Zr2CuAsP in P3m1, at 2.5 GPa
functional: HSE06 hybrid DFT
calculated band gap: 0.00 eV

MnFeGe in Pmmn, +1.6% biaxial strain in the (001) plane
functional: SCAN+rVV10
calculated band gap: 0.00 eV

In4MnPd5 in P4/mmm
functional: MS-B86bl
remark: not the ground state
calculated band gap: 0.00 eV

HfTa3N4 in C2/m
functional: GGA-PBEsol
calculated band gap: 0.00 eV